DFT results

We ran r²SCAN+SOC on Cu3Ir4Ga2 [P-3m1] and found that its formation energy from the elements is -0.1 eV/atom.

When Na6Al2As3P [Cm] is calculated with PET-OMAD-S+D3(BJ) (machine-learned potential) (remark: doubtful: it relaxed to a cell whose proportions differ from the given one's by over 8%), the formation energy from the elements is -0.5 eV/atom.

We ran HSE06 on rhombohedral Mg2Pd3As [#166] and found that its formation energy from the elements is -0.7 eV/atom.

We ran r2SCAN on triclinic Mg2Zn3CdS2Se4 [#1] and found that its formation energy from the elements is -1.1 eV/atom.